Computed values

Within r2SCAN, Ca3Al2Ge3O12 (Ia-3d) is found to have a formation energy of -2.78 eV/atom.